PH4Br (P4/nmm): calculated and measured properties

Formation energy. In the lab it is -29.5 kcal/mol, or -0.213 eV/atom (formation enthalpy, relative to white phosphorus). Calculations give -0.222 eV/atom with r²SCAN+D4, -0.229 eV/atom with r²SCAN+rVV10 and -0.21 eV/atom with the RPA on formation and cohesion (on r²SCAN's orbitals).

Density. In the lab it is 2.37 g/cm³ (tetragonal, powder, X-ray density), 2.292 g/cm³ (288 K, buoyancy) and 2.38 g/cm³. Calculations give 2.5 g/cm³ with r²SCAN+rVV10, 2.432 g/cm³ with HSE06+D3 and 2.48 g/cm³ with r²SCAN+D4.

Lattice constant a. In the lab it is 6.042 Å (tetragonal). Calculations give 6.004 Å with HSE06+D3 and 5.925 Å with r²SCAN+D3(BJ).

Lattice constant c. Measurements give 4.378 Å (tetragonal). Calculations give 4.348 Å with r²SCAN+D3(BJ) and 4.355 Å with HSE06+D3.